Q: What does TASK give for AgIn4 (space group R-3m, No. 166)?
A: The electronic density of states near the Fermi level (within about 0.2 eV) is 0.404 states/eV per atom.

Q: What does AM05+U give for La3HgO (space group Pm-3m, No. 221)?
A: The electronic density of states near the Fermi level (within about 0.2 eV) is 0.733 states/eV per atom.

Task: estimate the WC result for MnPd2PtNi4 (space group P4/mmm).
Answer: electronic density of states near the Fermi level (within about 0.2 eV) 1.423 states/eV per atom, spin polarization near the Fermi level -43.86 % and largest local magnetic moment (spin contribution) 3.586 μB

Q: What does r²SCAN+SOC give for CuAuSn (space group I4/mmm, No. 139) (+3.6% uniaxial strain along [100])?
A: The electronic density of states near the Fermi level (within about 0.2 eV) is 0.299 states/eV per atom.

Task: estimate the PBEsol result for AuAgIn2 (space group P3m1, No. 156) (remark: doubtful: the cell's symmetry or starting geometry may have kept it from a lower structure).
Answer: electronic density of states near the Fermi level (within about 0.2 eV) 0.390 states/eV per atom and average electron speed at the Fermi level 8.067 10⁵ m/s

Q: What does PBEsol give for MnCo4Pt (space group P2/m)?
A: The electronic density of states near the Fermi level (within about 0.2 eV) is 0.962 states/eV per atom, the spin polarization near the Fermi level is -44.37 % and the largest local magnetic moment (spin contribution) is 2.778 μB.

Q: What does rev-vdW-DF2 give for TiSe2 (space group P63mc) (-1% biaxial strain in the (0001) plane)?
A: The electronic density of states near the Fermi level (within about 0.2 eV) is 0.348 states/eV per atom, the strain energy is 1.572 meV atom⁻¹ and the average in-plane normal stress (+ tensile, − compressive) is -1.138 GPa.

Task: estimate the LDA result for MoAu3 (space group Pmmn, No. 59).
Answer: electronic density of states near the Fermi level (within about 0.2 eV) 1.145 states/eV per atom, spin polarization near the Fermi level 32.64 % and largest local magnetic moment (spin contribution) 0.489 μB